First-principles data

r²SCAN run on alpha-quartz SiO₂ (P3₂21), B-F pair (BSi–FO), ground-state configuration in each charge state (remark: not checked against measurements) finished: V_rel (q = 0) = -6.1 Å^3, dE_f/dε for biaxial strain in the (001) plane, tension positive, q = 0 = 31 meV/%, strain derivative of the defect formation energy for uniaxial stress along [100] (tensile strain positive), charge state 0, minimum over defect orientations = 0 meV/%, strain derivative of the defect formation energy for uniaxial stress along [100] (tensile strain positive), charge state 0, maximum over defect orientations = 38 meV/%